Computed values

## aqueous conversion of [Zr(C6H5O7)(OH)(H2O)4] (square antiprismatic, singlet, ligand bound by 1 alcohol O and 2 carboxyl O, protonated at carboxyl O) to [Zr(C6H6O7)(OH)2(H2O)] (octahedral, singlet, ligand bound by 1 alcohol OH and 2 carboxyl O, protonated at carboxyl O and coordinated alcohol O), balanced by liquid water; ligand, in any protonation state: citrate
r²SCAN-D4/SMD//B3LYP-D4 with no outer waters results
remark: not checked against measurements
standard Gibbs energy change at 25 °C: -1.8 kJ/mol